DFT results

Compound  Symmetry  Case  Functional  Remark  Result
the gas-phase addition WO2Cl2 + H2O → WO(OH)2Cl2  -  -  transition-state theory with Eckart tunneling on PW6B95-D3(BJ)//ωB97X-D3(BJ)  not checked against measurements; may be far slower at low pressure  log₁₀[k∞(100 °C)/(cm³ molec⁻¹ s⁻¹)] -20.2; log₁₀[k∞(200 °C)/(cm³ molec⁻¹ s⁻¹)] -19.0; log₁₀[k∞(300 °C)/(cm³ molec⁻¹ s⁻¹)] -18.1; log₁₀[k∞(400 °C)/(cm³ molec⁻¹ s⁻¹)] -17.4
the gas-phase reaction PtCl3 → PtCl2 + Cl  -  -  PBE0-D3(BJ)  not checked against measurements; spin-orbit coupling is treated only roughly  ΔH_diss(298 K) of the bond 189.5 kJ/mol; ΔS of reaction at T = 298 K and p = 1 bar 98 J/(mol K)
(000-1) surface of 4H-SiC with H adsorbed on the remaining sites  -  reaction SiH2Cl* + H* → SiH2* + HCl(g) (elimination from an adsorbed fragment; the group's Cl leaves with the other site's H, and its Si atom bonds to that site) at two neighbouring top atoms (C-SiH2Cl and C-H), 0.98 nm² cell  r²SCAN+rVV10  charges from the smooth valence density  Bader charge on the reacting C atom in the transition state -2.38 e; Bader charge on the reacting H atom in the transition state 0.27 e; Bader charge on the reacting Si atom in the transition state 2.58 e; Bader charge on the reacting Cl atom in the transition state -0.74 e
clean Ge(001)-(2×1)  -  neutral In atom on Ge's site, 1.28 nm² cell  rev-vdW-DF2//r²SCAN+rVV10  r2SCAN+rVV10 missed its lab check; includes a rearrangement of the surface  segregation energy from the ninth to the third atomic layer (under a dimer row), negative if favourable -0.31 eV
cleavage of the Ge–O bond by H3PO4 in water for the Ge(OH)3-OSiH3 cluster model of oxidized SiGe  -  3 further explicit waters, etchant at 1 mol/L, associative path  ωB97M-V/C-PCM//B3LYP-D4  this method missed its lab check  Gibbs free energy of association of the separated reactants into the reactant complex at 25 °C 15.2 kJ/mol; activation free energy from the separated reactants to the first transition state (Ge–O bond formation) at 25 °C 18.5 kJ/mol; ΔG(INT1, adduct) at 25 °C relative to separated reactants 2.2 kJ/mol; relative Gibbs energy of TS2 (hydrogen transfer, 25 °C, separated reactants as zero) 39.1 kJ/mol; ΔG(separated reactants → adduct Int2) at 25 °C 30.1 kJ/mol; Gibbs energy ΔG of the post-reactive complex relative to the reactants at infinite separation (25 °C) 20.7 kJ/mol
Cu(hfac)(cod) adsorbed on Al-terminated θ-CuAl2(001)  -  cod: 1,5-cyclooctadiene, hfac: hexafluoroacetylacetonate  detailed balance with unit sticking on optB88-vdW//rev-vdW-DF2  the same calculation in rev-vdW-DF2 missed its lab check on binding energies; a bond is so stretched that an adsorbate may be little more than its pieces; some starts fell apart, so it may be short-lived  log10 k_des(200 °C) in s⁻¹ -17.0; log10 k_des(300 °C) in s⁻¹ -10.7; log10 k_des(400 °C) in s⁻¹ -6.3
(Ga, Cl) co-doped rutile TiO2 with 2 Ga replacing Ti and 2 Cl replacing O in 8 formula units  -  lowest arrangement found, stress-free, space group Cm, the ideal rutile cell's axes a ≤ b, single domain at 0 K and fixed strain  r²SCAN+rVV10 with PBEsol's Born charges and ε∞  this method missed its lab check; the cell is polar, so this may be a frozen ferroelectric's response; undoped rutile TiO2 comes out much too soft  effective k value along c over ±1 MV/cm 43.6; induced dipole moment per unit volume at 1 MV/cm along +c or −c, whichever is dielectrically stiffer 3.77 μC cm⁻²; energy-storage density W at E = 1 MV/cm (E ∥ c, stiffer polarity) 1.88 J/cm³; dielectric polarization induced by a c-axis bias of 1 MV/cm of the softer polarity 3.78 μC cm⁻²; dielectric energy storage density at 1 MV/cm along the more polarizable of the +c and −c directions 1.88 J/cm³
gas-phase dissociation TiCpBr3⁻ → TiBr3⁻ + Cp  -  -  ωB97M-V//ωB97X-D3(BJ)  not checked against measurements; far from the other functionals  ΔE_diss(0 K) 3.18 eV
the gas-phase reaction Ru(C6H6) + Si(OH)4 → RuH(OSi(OH)3)(C6H6)  -  second reactant: a molecular model of a silanol, in a model with no Si-H; surface modeled: silica  PW6B95-D3(BJ)//ωB97X-D3(BJ) (ωB97X-V for some structures)  not checked against measurements; another of the model's groups binds in the highest saddle, which may lie too low  enthalpy of activation at 298 K (singlet pathway, from separated reactants) -23.1 kJ/mol
the reaction cyclo[CH(SiCl)CHCHCHCH]* → cyclo[CH(Si)CHCHCHCH]* + Cl* on Ni/Si-terminated NiSi(111)  -  -  r²SCAN+rVV10//rev-vdW-DF2  the same calculation in rev-vdW-DF2 missed its lab check  Ea from the adsorbed reactant 0.44 eV
amorphous mixed oxide of indium, gallium and zinc in the atomic proportions 1:4:1  -  O atom (neighbours Ga at 1.95 Å (which has 3 O), Ga at 1.96 Å (4 O), In at 2.20 Å (5 O), Zn at 2.20 Å (5 O); 2.54 Å from the defect) at an O vacancy (charge +1; the missing O was bonded to 1 In, 2 Ga and 1 Zn; nearest metals Ga at 1.7 Å, Zn at 2.0 Å, Ga at 2.3 Å, In at 2.4 Å and Ga at 3.5 Å)  HSE06 on r²SCAN geometries  a learned potential made the glass; this form is never the stable one in HSE06  s-orbital spin population in the atom's PAW sphere 0.006 electrons; p-projected spin density integrated over the atomic PAW sphere 0.056 electrons
elementary step *SiN → *N + *Si on Mo(110)  -  -  RPBE//rev-vdW-DF2  not checked against measurements  energy change of the surface reaction, each species adsorbed on its own -0.49 eV
a shorted capacitor of polar (Pca21) Hf0.5Zr0.5O2 (001) on W(110) and under Mo(110)  -  8 cation planes thick, ordered alloy, bcc W and bcc Mo strained to fit the film, abrupt single-domain model, polarization counted from cubic fluorite, polarized toward the top interface  TASK on r²SCAN+rVV10 geometries  the same calculation in HSE06 missed its lab check  n-type Schottky barrier with polarisation pointing away from the interface 1.87 eV; n-type SBH (polarization into the interface) 1.74 eV; EF − EV at the interface that the polarisation points away from 3.47 eV; hole SBH at the interface on the head side of the polarization vector 3.60 eV
aqueous equilibrium [WO2(O2)(OH)]⁻ + H2O2 ⇌ [WO(O2)2(OH)(H2O)]⁻  -  ligand, in any protonation state: peroxide  LC-ωPBE-D3(BJ)/SMD//B3LYP-D4 with no outer waters  not checked against measurements, and ωB97M-V/SMD's mean absolute error on binding constants is 8.1 log units  log10 equilibrium constant (25 °C) 4.1
4H-SiC(11-20)/SiO2 interface structure  -  C atom (bonded to 4 Si at 1.86 to 1.88 Å; 3.1 Å from the defect's centre; 5.3 Å into the 4H-SiC from the interface) at a C vacancy (charge 0; 3.8 Å into the 4H-SiC from the interface) in a stack  r²SCAN ΔSCF on HSE06 geometries  atoms' shifts narrowly missed their lab check; one small model of the interface  ΔBE(C 1s) vs. the interior average of defect-free 4H-SiC -0.13 eV
isolated neutral Sr–Cs atom pair  -  lowest electronic state found, relative to the separate atoms  scalar-relativistic PBE0  not checked against measurements  pair interaction energy at an interatomic distance of 2.4 Å 4.004 eV; pair interaction energy at an interatomic distance of 2.6 Å 2.544 eV; pair interaction energy at an interatomic distance of 2.8 Å 1.702 eV; pair interaction energy at an interatomic distance of 3 Å 1.174 eV; pair interaction energy at an interatomic distance of 3.25 Å 0.751 eV; pair interaction energy at an interatomic distance of 3.5 Å 0.496 eV
H2S* on m-HfO2(001) fluorinated with 7.6 bridging F per nm²  -  coverage 0.95 per nm², intact  RPBE-D3//r²SCAN+rVV10  not checked against measurements; one of several forms of this termination; the surface is metastable, as it has a lower form  adsorption energy E_ads (negative = exothermic) -0.74 eV
interstitial N2 in a-InGaZnO with In:Ga:Zn = 1:1:2  -  at a site beside a void where it rests at charge 0 as an N2 molecule, with N bonded to no metal, and N bonded to no metal, Fermi level at the conduction band minimum, against N2 gas  HSE06  a learned potential made the glass; not checked against measurements; without dispersion; one site in one model  formation energy in charge state 0 0.60 eV
the reaction CH3CH2I* → CH2CH2I* + H* on Ru(0001)  -  -  RPBE//rev-vdW-DF2  the saddle is mainly another motion than the bond's breaking; a reactant or product has no intact minimum; further bonds break past the saddle  Ea from the adsorbed reactant 0.17 eV; TS energy vs. gas-phase reactant -0.28 eV
monoclinic InGaZnO4 (IGZO)  P2/m  pair made of an In-site vacancy and Li incorporated on the Zn sublattice, with its cations ordered, on the In site with 6 O neighbours at a mean 2.19 Å, net spin 3 μB at charge +1 and 2 μB at charge 0  HISS  the same atoms are lower as another defect; the carrier changes its orbital on the way; such barriers missed their lab check, and real ones can be far lower  activation barrier for capture of an electron at charge +1, Marcus model 0.56 eV; Marcus barrier height for hole trapping at the defect with charge 0 0.04 eV
cobalt-doped ZrO2, monoclinic P21/c polymorph, 3.12% cation-site substitution, 1.56% of O sites vacant as compensation  -  stress-free, one quasi-random Zr31CoO63 cell  LDA  not checked against measurements; the gap is narrow, which makes responses unsure  average ion-clamped dielectric constant ε∞ 5.34
the gas-phase dissociation ZrCl2Br2 → ZrClBr2 + Cl  -  -  ωB97M-V//ωB97X-D3(BJ)  not checked against measurements  BDE at 0 K 4.84 eV
amorphous mixed oxide of indium, gallium and zinc in the atomic proportions 5:1:3  -  O atom (bonded to 1 In, 1 Ga and 2 Zn; 3.30 Å from the defect) at an O vacancy holding one H (charge -1; as H on metal; the missing O was bonded to 2 In, 1 Ga and 1 Zn; nearest metals In at 1.8 Å, In at 1.9 Å, In at 2.7 Å, In at 3.3 Å and Ga at 3.6 Å)  HSE06 on r²SCAN geometries  such values missed their lab check; a learned potential made the glass; it may ionize in a larger cell; metals trap two of the electrons, and in HSE06 such forms are almost never as stable as charge +1  oxygen-17 quadrupolar coupling C_Q 2.40 MHz
clean TiN(100)  -  Cl atom (bonded to Ti of the surface) of adsorbed atomic Cl, coverage 0.86 per nm²  PBEsol ΔSCF on r²SCAN+rVV10 geometries  not checked against measurements  chemical shift of the chlorine 2p3/2 binding energy relative to chlorine bonded to hydrogen in HCl vapour, corrected by adding the work function of the adsorbate-free surface -6.42 eV
(0001)-oriented alpha-quartz SiO2 substrate with 9.7 geminal surface hydroxyls per nm²  -  ordered monolayer of the aminosilane C22H49NSi (O-H* + R-SiMe2(NMe2) → O-SiMe2R* + HNMe2, R = octadecyl), 2.44 molecules per nm², 2 per cell  optB88-vdW on rev-vdW-DF2 geometries  this kind of calculation missed its lab check; such changes were mostly too negative  work function shift relative to the uncoated surface, from the vacuum potential step in the absence of band bending -0.97 eV
the aqueous oxidation of the Si-Ge bond of SiF3-GeH3 (a cluster model of SiGe) by peracetic acid  -  3 further explicit waters, etchant at 1 mol/L, multistep oxidation  PBE0-D3(BJ)/SMD//B3LYP-D4  this method missed its lab check  Gibbs free energy of association of the separated reactants into the reactant complex at 25 °C 31.4 kJ/mol; relative Gibbs energy of TS1 (Si-O bond forming and H transfer, 25 °C, separated reactants taken as zero) 35.6 kJ/mol; Gibbs free energy change for forming the intermediate adduct from the separated reactants at 25 °C 24.8 kJ/mol; relative free energy ΔG of transition state 2 (H transfer accompanying Ge–O formation and rupture of Si–Ge and O–O) at 25 °C with the separated reactants taken as zero 35.0 kJ/mol; Gibbs energy ΔG of the post-reactive complex relative to the reactants at infinite separation (25 °C) -435.5 kJ/mol
MoBr4* + H* -> MoBr3* + HBr* step on the Si-terminated tetragonal MoSi2(112) slab  -  -  harmonic transition-state theory on optB88-vdW//rev-vdW-DF2  the same calculation in rev-vdW-DF2 missed its lab check on barriers; only an estimate, as no saddle converged; further bonds break past the saddle  log10 of the site-normalized forward rate constant in s⁻¹ at unit coverages, 200 °C -1.8; log10 of the site-normalized forward rate constant in s⁻¹ at unit coverages, 300 °C 0.8; log10 of the site-normalized forward rate constant in s⁻¹ at unit coverages, 400 °C 2.6; log10 of the site-normalized backward rate constant in s⁻¹ at unit coverages, 300 °C -0.9
reaction Mo((CH3)3CN)(NH2)* → Mo((CH3)3CN)(NH)* + H* on Mo/N-terminated β-Mo2N(001)  -  -  harmonic transition-state theory on rev-vdW-DF2  this method missed its lab check on barriers; the program warned about an electronic state  lg(k_fwd/s⁻¹) at 200 °C 2.7; lg(k_fwd/s⁻¹) at 300 °C 4.5; lg(k_fwd/s⁻¹) at 400 °C 5.8; log10 of the site-normalized backward rate constant in s⁻¹ at unit coverages, 300 °C 2.5
V_O defect in the interface region of a-Al2O3 on a-InGaZn4O7  -  2.6 Å into the amorphous InGaZn4O7 from interface 2, total charge +1, reaction: H in the O vacancy → the vacancy + H on a nearby anion  HISS  one path at one site in one model; not checked against measurements  energy barrier from the initial state to the transition state 1.61 eV
dissociation step *Co(CO)3 → *Co(CO)2 + *CO on the (110) facet of CoSi2 terminated by both Co and Si  -  -  harmonic transition-state theory on rev-vdW-DF2  this method missed its lab check on barriers  lg(k_fwd/s⁻¹) at 200 °C 9.8; lg(k_fwd/s⁻¹) at 300 °C 10.4; lg(k_fwd/s⁻¹) at 400 °C 10.8; log10 of the site-normalized backward rate constant in s⁻¹ at unit coverages, 300 °C 7.3
amorphous In-Ga oxide (In:Ga = 1:1)  -  H atom (neighbours In at 1.81 Å (which has 4 O), In at 1.97 Å (4 O); nearest O at 2.69 and 2.74 Å) at an O vacancy holding one H (charge -1; as H on metal; the missing O was bonded to 3 In; nearest metals In at 1.6 Å, In at 2.1 Å, Ga at 3.1 Å, In at 3.5 Å and In at 3.6 Å)  LAK on r²SCAN geometries  such values missed their lab check, which had only other elements; a learned potential made the glass; it may ionize in a larger cell; metals trap two of the electrons, and in HSE06 such forms are almost never as stable as charge +1  nuclear quadrupole coupling constant C_Q of ²H 0.067 MHz; asymmetry ηQ of the quadrupole coupling tensor 0.16
hydroxylated (-111) face of monoclinic-phase ZrO2 bearing 4.5 bridging OH groups per square nanometer  -  O atom (in HO2; bonded to O, and to 2 Zr of the surface; accepting an H bond from O) of reacted H2O2 (split into HO2 (on Zr) and H (on O)), coverage 0.75 per nm²  HSE06 ΔSCF on r²SCAN+rVV10 geometries  not checked against measurements; other products may be lower; less sure, as electrons probably drifted into a level that the hole pulls down  ΔBE(O 1s) vs. O bonded to H and O in H2O2(g) -3.88 eV